DFT results

1. As2Cs4KRb in P-6m2, No. 187: PET-OMAD-S (machine-learned potential) cell volume per atom 43.4 Å^3/atom